DFT results

formula	symmetry	theory	cell volume per atom [Å³/atom]
MnOF	Cmmm	r2SCAN+rVV10	10.9